Q: What does LDA give for PtPd2Cs2Se4 in Fmmm, #69 (remark: doubtful: it includes the strain energy of another functional's geometry)?
A: The energy of mixing from Cs2Pt3Se4 and Cs2Pd3Se4 in the Fmmm structure is -2.734 meV/atom.